DFT (r2SCAN) run on interstitial N at the coincidence interface of Si-terminated CoSi2(111) with Ti(0001), one solute atom per 0.86 nm², matched at 7:12 surface cells, rotated by 10.9°, Ti strained by -2.2% and -2.2% (remark: not checked against measurements; an idealized interface, with no sites tried inside the Ti; the partner has distorted; the fracture surfaces are metastable; the host has moments that may be an artifact; the interface was relaxed in a higher electronic state; the conductor would break within itself first) finished: free-surface segregation energy from its most stable form, which pushes one Co off its site into an interstice, in bulk CoSi2 (negative if bound) (solute on the Ti fracture surface) = -5.04 eV